1. hafnium zirconate [Pc, #7], Ta–Y defect pair (Ta_Hf–Y_Zr), polar orthorhombic phase, Hf and Zr in alternate (001) planes, charge +1, spin 1/2, about C1 symmetry, nucleus: Ta with 7 O at 1.92 to 2.26 Å, part of the defect, 4.84 Å from the atom with the most spin: PBEsol on HSE06 geometries (remark: transition-metal guests' couplings missed their lab check; a lower, rearranged state exists; the PAW potential made test molecules' isotropic parts too large; the isotropic part lacks core polarization) isotropic hyperfine interaction parameter for tantalum-181 0.62 MHz